DFT results

scission of surface-bound CHCC into surface-bound CHC and a carbon adatom on Mo(111); harmonic transition-state theory on optB88-vdW//rev-vdW-DF2 (remark: the same calculation in rev-vdW-DF2 missed its lab check on barriers); log10(k$_{f}$/s⁻¹) at 200 °C: 1.5; log10(k$_{f}$/s⁻¹) at 300 °C: 3.5; log10(k$_{f}$/s⁻¹) at 400 °C: 4.9; base-10 logarithm of the per-site reverse rate constant in s⁻¹ at 300 °C and unit coverages: 2.1
reaction Ru(EtCp)2* → Ru(EtCp)* + (EtCp)* on Ru(0001) precovered with 3.8 NH per nm², 1.59 nm² cell; harmonic transition-state theory on r2SCAN+rVV10//rev-vdW-DF2 (remark: the same calculation in rev-vdW-DF2 missed its lab check on clean surfaces' barriers; a lower path, on which other bonds change too, may exist; the path may rise further; only an estimate, as no saddle converged; may be too fast, as any rise to the separated fragments isn't counted); log10(k$_{f}$/s⁻¹) at 200 °C: -7.4; log10(k$_{f}$/s⁻¹) at 300 °C: -3.7; log10(k$_{f}$/s⁻¹) at 400 °C: -1.1; decadic logarithm of the reactive sticking coefficient at 300 °C in the absence of blocking by the layer: -9.7
the reaction CH2CH2CHC* → CHCH2CHC* + H* on Rh(211); harmonic transition-state theory on RPBE//rev-vdW-DF2; log10(k$_{f}$/s⁻¹) at 200 °C: 8.5; log10(k$_{f}$/s⁻¹) at 300 °C: 9.3; log10(k$_{f}$/s⁻¹) at 400 °C: 9.9; base-10 logarithm of the per-site reverse rate constant in s⁻¹ at 300 °C and unit coverages: 7.4
reaction Ir(Cp)* + O* → Ir* + cyclo[CH(O)CHCHCHCH]* on Ir(211); harmonic transition-state theory on rev-vdW-DF2 (remark: this method missed its lab check on barriers; the saddle is only one stage's, and another may be higher; a much lower path may exist; DFT didn't follow the whole path); log10 of the forward rate coefficient in s⁻¹ per surface site at 200 °C, for unit coverages of the reactants: -11.1; log10 of the forward rate coefficient in s⁻¹ per surface site at 300 °C, for unit coverages of the reactants: -7.0; log10 of the forward rate coefficient in s⁻¹ per surface site at 400 °C, for unit coverages of the reactants: -4.1; base-10 logarithm of the per-site reverse rate constant in s⁻¹ at 300 °C and unit coverages: 1.8
bond scission step c-[CH(SiH$_{3}$)CHCHCHCH]* → c-[CH(SiH$_{2}$)CHCHCHCH]* + H* on the Sc/Si termination of ScSi(010) (lattice constants c < a < b); harmonic transition-state theory on RPBE//rev-vdW-DF2 (remark: the program warned about an electronic state); log10(k$_{f}$/s⁻¹) at 200 °C: 10.7; log10(k$_{f}$/s⁻¹) at 300 °C: 11.2; log10(k$_{f}$/s⁻¹) at 400 °C: 11.6; base-10 logarithm of the per-site reverse rate constant in s⁻¹ at 300 °C and unit coverages: 8.9; log₁₀ of the surface reaction probability per collision from the gas phase at 300 °C: -0.1
MoOBr(a) → MoBr(a) + O(a) on the Si-terminated (112) face of the tetragonal polymorph of MoSi$_{2}$; harmonic transition-state theory on r2SCAN+rVV10//rev-vdW-DF2 (remark: the same calculation in rev-vdW-DF2 missed its lab check on barriers); log10(k$_{f}$/s⁻¹) at 200 °C: 0.5; log10(k$_{f}$/s⁻¹) at 300 °C: 2.6; log10(k$_{f}$/s⁻¹) at 400 °C: 4.1; base-10 logarithm of the per-site reverse rate constant in s⁻¹ at 300 °C and unit coverages: 2.8